r²SCAN predicts that a (100) slab of Ba3O12Ta4 (space group P4/mmm, no. 123) has a surface energy of 1.1 J/m².